DFT results

In experiments on MnO (cubic, Fm-3m), the formation enthalpy is -385.1 kJ/mol (298 K). According to r²SCAN+U, the manganese oxide MnO [#108] has a formation enthalpy of -1.88 eV/atom.

According to r²SCAN+U, VLi4O2F3 [#12] has a ρ of 3.29 g cm⁻³ and an E_compound − E_competing phases of 33 meV atom⁻¹.

According to r²SCAN+rVV10, tetradymite-type Hf2PTe2 has a V/N of 24.7 Å^3/atom.

At the r²SCAN+rVV10 level, the cesium tin sulfide CsSnS3 [#2] shows a magnetization M of 0.00 μB per atom.

At the r²SCAN level, the lithium tantalum oxide Li5TaO5 [#12] shows a ρ of 4.61 g cm⁻³ and a cohesive energy per atom of 5.26 eV/atom.

At the PBEsol+DMFT at 600 K, paramagnetic level, the sodium yttrium cobalt oxide Na2YCo3O8 [#166] (double counting: following, kelvin: 600) shows a PM-state E_gap (DMFT) of 0.0 eV, a maximum single-axis long-lived local moment of the paramagnetic phase from DMFT of 0.6 μ_B and a largest equal-time local moment ⟨m_z²⟩^(1/2) from dynamical mean-field theory (DMFT) of 1.41 μ_B.

At the r²SCAN+U level, NaNdFeWO6 [P21] (remark: 4f moments left out) shows a largest local moment of 3.42 μ_B, a magnetization of 0.00 T and a min(E_non-FM) − EFM of -5 meV per magnetic atom.

According to r²SCAN, the manganese palladium aluminum antimonide Mn2Pd4AlSb [#123] has a magnetization M of 1.07 μB per atom.